Calculated properties

K4Au4SnGe [C2], on the lattice of K4Au4SnPb by r²SCAN → average nearest-neighbor distance ⟨d_NN⟩ 2.951 Å, average Ge-site bond length (4 nearest neighbors) 2.643 Å
ScRh4In3 [R-3m], +2.25% shear strain between [1-100] and [0001] by r²SCAN → average nearest-neighbor distance ⟨d_NN⟩ 2.749 Å, d_min(In–first shell) 2.737 Å, maximum first-shell In–neighbour separation r_max 2.812 Å